Computed values

Task: estimate the r²SCAN+D4 result for BaBi2F12 (P-1) (remark: doubtful).
Answer: reciprocal of the direction-averaged inverse hole effective mass 7.837 m_0

Task: estimate the r²SCAN+D3(BJ) result for In3Ga3S2Te4 (Cm).
Answer: reciprocal of the direction-averaged inverse hole effective mass 0.664 m_0

Task: estimate the HSE result for Mg3HgO2S2 (C2).
Answer: reciprocal of the direction-averaged inverse hole effective mass 3.063 m_0 and mixing energy relative to Hg2OS and Mg2OS in the I-42d structure -22.79 meV per atom

Task: estimate the r²SCAN result for BaCu2HfSe4 (I222).
Answer: reciprocal of the direction-averaged inverse hole effective mass 0.583 m_0

Q: What does r²SCAN give for CdK4PbSnZn (Cm) (remark: doubtful: the gap is so narrow that the bands may be inverted)?
A: The reciprocal of the direction-averaged inverse hole effective mass is 0.676 m_0.

Task: estimate the vdW-DF2 result for Mg2Zn4Se4TeS (Cm).
Answer: reciprocal of the direction-averaged inverse hole effective mass 0.358 m_0

Q: What does GGA-PBEsol give for Ba2PbCaSe3S (P1)?
A: The reciprocal of the direction-averaged inverse hole effective mass is 0.558 m_0.

Q: What does LDA give for InAl2P2Sb (I-4m2)?
A: The reciprocal of the direction-averaged inverse hole effective mass is 0.194 m_0.

Task: estimate the r²SCAN result for LiNaO2Zn (C2/m) (remark: doubtful).
Answer: reciprocal of the direction-averaged inverse hole effective mass 1.048 m_0

Q: What does rev-vdW-DF2 give for a sheet of 2H-MoSSe (P63mc) (1 layer)?
A: The reciprocal of the direction-averaged inverse hole effective mass is 0.677 m_0.

Task: estimate the LDA result for Ca4O5Zn (I4) (remark: doubtful).
Answer: reciprocal of the direction-averaged inverse hole effective mass 1.087 m_0

Q: What does rVV10 give for a sheet of TiSnPtS6 (R3) (2 layers) (remark: doubtful)?
A: The reciprocal of the direction-averaged inverse hole effective mass is 0.565 m_0.

Task: estimate the r²SCAN+D3(BJ) result for SSb3ScSe4Te (Pm).
Answer: reciprocal of the direction-averaged inverse hole effective mass 0.225 m_0 and mixing energy relative to ScSb3Se4Te2 and ScSb3Se4S2 in the Pm structure 0.664 meV per atom

Q: What does r²SCAN+D3(BJ) give for Zr5SSe9 (Cm)?
A: The reciprocal of the direction-averaged inverse hole effective mass is 0.572 m_0.

Task: estimate the mTASK result for F2NbO8VZr2 (Cm) (remark: doubtful).
Answer: reciprocal of the direction-averaged inverse hole effective mass 6.722 m_0

Task: estimate the LDA result for a two-dimensional crystal of S4TeZr (P2/m) (3 layers) (remark: doubtful).
Answer: reciprocal of the direction-averaged inverse hole effective mass 0.149 m_0

Q: What does r²SCAN+rVV10 give for O6Ta2V (C2/m) (remark: doubtful)?
A: The reciprocal of the direction-averaged inverse hole effective mass is 6.301 m_0.

Task: estimate the LDA result for BrF2HgRb (P21/m) (remark: doubtful).
Answer: reciprocal of the direction-averaged inverse hole effective mass 5.665 m_0

Task: estimate the GGA-PBEsol result for I6KLaLi2 (R3) (remark: doubtful).
Answer: reciprocal of the direction-averaged inverse hole effective mass 1.021 m_0

Q: What does HSE give for Ag2AsNaO4 (I-42m) (remark: doubtful)?
A: The reciprocal of the direction-averaged inverse hole effective mass is 2.875 m_0.

Task: estimate the LDA result for Ga4S3Se (Cm).
Answer: reciprocal of the direction-averaged inverse hole effective mass 0.318 m_0, Hill shear modulus 23.07 GPa, Hill Young's modulus EH 57.16 GPa, maximum zone-centre phonon frequency ω_max of the modelled cell 362.4 cm^-1, mixing energy relative to GaSe and GaS in the R3m structure 5.969 meV per atom and Hill-averaged Poisson ratio 0.239

Q: What does GGA-PBEsol give for Cs2SrPb2Se4 (C2/m)?
A: The reciprocal of the direction-averaged inverse hole effective mass is 0.952 m_0, the Hill shear modulus is 9.53 GPa, the Hill Young's modulus EH is 24.59 GPa, the Hill-averaged Poisson ratio is 0.291 and the aggregate compressional wave velocity VP is 2.388 km s⁻¹.

Task: estimate the mBEEF result for AsLi6Sb (P-6m2).
Answer: reciprocal of the direction-averaged inverse hole effective mass 0.446 m_0

Q: What does HSEsol give for a two-dimensional crystal of InSiTe3?
A: The reciprocal of the direction-averaged inverse hole effective mass is 0.326 m_0.

Task: estimate the rVV10 result for GeSeTe3Zr (Cmc21).
Answer: reciprocal of the direction-averaged inverse hole effective mass 0.511 m_0

Q: What does r²SCAN+D3(BJ) give for ClF2GeK (P21/m) (remark: doubtful)?
A: The reciprocal of the direction-averaged inverse hole effective mass is 1.267 m_0.

Task: estimate the r²SCAN result for Cs2ZnSnTeSe3 (Cm).
Answer: reciprocal of the direction-averaged inverse hole effective mass 0.636 m_0, Hill shear modulus 11.17 GPa, Hill Young's modulus EH 28.27 GPa, mixing energy relative to Cs2ZnSnTe4 and Cs2ZnSnSe4 in the I-42m structure 9.185 meV per atom, Hill-averaged Poisson ratio 0.265 and aggregate compressional wave velocity VP 2.670 km s⁻¹

Q: What does optB88-vdW give for a two-dimensional crystal of AlCl3 (R-3) (4 layers) (remark: doubtful)?
A: The reciprocal of the direction-averaged inverse hole effective mass is 1.951 m_0.

Task: estimate the r²SCAN result for BaMnO6SrZr (F-43m) (remark: not the ground state; doubtful).
Answer: reciprocal of the direction-averaged inverse hole effective mass 1.221 m_0

Q: What does r²SCAN+D3(BJ)-ATM give for LuO6ScY2 (P-6m2)?
A: The reciprocal of the direction-averaged inverse hole effective mass is 1.156 m_0.

Task: estimate the rVV10 result for a sheet of YSiTe3 (P-31m) (1 layer).
Answer: reciprocal of the direction-averaged inverse hole effective mass 0.240 m_0

Q: What does GGA-PBEsol give for delafossite AgInO2 (remark: doubtful: the gap is so narrow that the bands may be inverted)?
A: The reciprocal of the direction-averaged inverse hole effective mass is 0.751 m_0.